DFT results

We ran GLLB-SC on Ca2MgTe3 in P-3m1 and found that its mh* (harmonic average over directions) is 0.425 m0. We ran LMBJ on MgLaLuSiO6 in R3 (remark: doubtful) and found that its mh* (harmonic average over directions) is 2.027 m0. We ran DFT (r2SCAN) on Mg3CdZn4S8 in P3m1 and found that its mh* (harmonic average over directions) is 0.669 m0. We ran BEEF-vdW on SnSiSSe3 in P3m1 and found that its mh* (harmonic average over directions) is 0.486 m0. When Mg2Bi2S4BrCl in Cm is calculated with r2SCAN+D4, the mh* (harmonic average over directions) is 1.199 m0. We ran r2SCAN+rVV10 on K2TlInI4 in P2/m and found that its mh* (harmonic average over directions) is 1.182 m0. When Na2BaSiSe4 in I-42m is calculated with DFT-PBEsol, the mh* (harmonic average over directions) is 0.962 m0, the elastic stiffness c11 is 58.28 GPa, the elastic stiffness c12 is 17.11 GPa, the elastic stiffness c13 is 17.52 GPa and the elastic stiffness c33 is 46.45 GPa. We ran mTASK on Cu2Al2S2TeSe in P1 and found that its mh* (harmonic average over directions) is 0.623 m0. We ran DFT (r2SCAN) on Ga2Ge2O7 in Fd-3m (remark: doubtful) and found that its mh* (harmonic average over directions) is 1.593 m0. We ran DFT-PBEsol on Fr2NaAlF6 in Fm-3m (remark: doubtful) and found that its mh* (harmonic average over directions) is 2.964 m0. When Mg5Sn3Se8 in R-3m is calculated with DFT (r2SCAN), the mh* (harmonic average over directions) is 0.554 m0. We ran rMS-RPBEl on Cd3ZnTe4 in R3m and found that its mh* (harmonic average over directions) is 0.185 m0. When Ga4Te3SSe2 in Cm is calculated with WC, the mh* (harmonic average over directions) is 0.246 m0. We ran HLE17 on CaInP in P3m1 and found that its mh* (harmonic average over directions) is 0.342 m0. We ran DFT (r2SCAN) on MgCd2HgTe4 in P3m1 and found that its mh* (harmonic average over directions) is 0.193 m0. We ran DFT (r2SCAN) on KRbTe in F-43m (remark: doubtful) and found that its mh* (harmonic average over directions) is 2.643 m0. When Mg6TiO8 in Fm-3m is calculated with TASK, the mh* (harmonic average over directions) is 2.087 m0. We ran mTASK on Ba4SeTe3 in Pmmm and found that its mh* (harmonic average over directions) is 0.574 m0. We ran optB88-vdW on CuAl3As2Te2 in P-4m2 (remark: doubtful) and found that its mh* (harmonic average over directions) is 0.285 m0. When K2Pd3Se4 in Fmmm is calculated with DFT-PBEsol, the mh* (harmonic average over directions) is 0.673 m0, the G_VRH is 8.25 GPa, the modulus of elasticity (Hill average) is 22.05 GPa, the Hill-averaged Poisson ratio is 0.337 and the polycrystalline longitudinal elastic wave velocity vl is 2.521 km s⁻¹. We ran optB88-vdW on Ba2Al2Se5 in P-3m1 (remark: doubtful) and found that its mh* (harmonic average over directions) is 0.786 m0. We ran DFT (r2SCAN) on Rb3AgBr2 in I4/mmm (remark: doubtful) and found that its mh* (harmonic average over directions) is 0.963 m0. When LiAg3Ge2O6 in P21 is calculated with r2SCAN+D3(BJ) (remark: doubtful), the mh* (harmonic average over directions) is 2.369 m0. We ran DFT (r2SCAN) on RbICl2 in P6_3/mmc and found that its mh* (harmonic average over directions) is 2.232 m0.